Li4RhH4 (I4/m), (001) surface, 6.1 Å film; LDA; work function Φ: 3.04 eV